DFT results

With PBEsol, we obtain for intergranular Sn in hcp Ru (Σ7 (0001) twist boundary) (solute coverage of 0.75 nm⁻²) (remark: the same calculation in r2SCAN missed its lab check) an impurity segregation energy at its preferred segregation site, relative to its preferred site in bulk ruthenium (negative if bound) of -0.78 eV.